Simulation summary

Fe$_{3}$PdTi$_{4}$ in P4/mmm, No. 123, V$_\text{Fe}^{0}$ defect (site 2 of 3), 32-atom supercell, referenced to the pure elements
functional: r2SCAN
remark: doubtful
formation enthalpy: 1.27 eV